DFT results

PBEsol+U run on LiCrS2 [C2/m], at 6 GPa finished: largest spin moment on one atom = 2.755 μB [measured: LiCrS2 (phase not stated) at ambient pressure: ordered moment = 2.26 μB (for Cr, 4.2 K)]
PBEsol run on CrAlF6 [Fm-3m], at the lattice parameters of MoAlF6 finished: largest spin moment on one atom = 2.711 μB
HSE06 run on gadolinium zirconate [C2/m] finished: largest spin moment on one atom = 6.843 μB
rev-vdW-DF2 run on manganese triiodide [P63/mcm], up-down-up-down spin configuration finished: largest spin moment on one atom = 3.644 μB, energy relative to the parallel start = 18.89 meV per Mn atom, density of states within about 0.4 eV of the Fermi level = 0.753 states/eV per atom
HSE06 run on ZrVSi2O7 [C2], spins alternating (001) planes finished: largest spin moment on one atom = 2.663 μB
HSE12s run on Rb3CrTe4 [I-43m], -1.5% biaxial strain parallel to (001) finished: largest spin moment on one atom = 3.266 μB
r2SCAN run on NaFeBi2O6 [R3] finished: largest spin moment on one atom = 4.070 μB
mTASK run on Ba2UCrO6 [P4/mmm], ordered, space group P4/mmm, 33% unlike pairs finished: largest spin moment on one atom = 3.064 μB
LDA run on Zn2NiO3 [P-3m1] finished: largest spin moment on one atom = 1.494 μB
r2SCAN run on CuFe2IO6 [R3] (remark: not the ground state) finished: largest spin moment on one atom = 3.995 μB
PBEsol run on K6Fe2O5 [Cm], [001] axis strained by +1.6%, remaining dimensions unchanged finished: largest spin moment on one atom = 3.189 μB, energy relative to the unstrained cell = 0.517 meV/atom, uniaxial stress, positive in tension = 0.701 GPa
HSE06 run on H4MnO2Cl2 [C2/m], -1.5% uniaxial strain parallel to [001] (remark: not the ground state) finished: largest spin moment on one atom = 4.590 μB
PBEsol0 run on CdMoF6 [R-3], -1.6% biaxial strain parallel to (0001) finished: largest spin moment on one atom = 1.289 μB
TASK run on C14H20CuF12N2O2 [P2/c] finished: largest spin moment on one atom = 0.586 μB
PBEsol run on Nd2InNO3 [I4mm] finished: largest spin moment on one atom = 2.857 μB
HSE06 run on SrNiO3 [Pm-3m] (remark: doubtful) finished: largest spin moment on one atom = 1.034 μB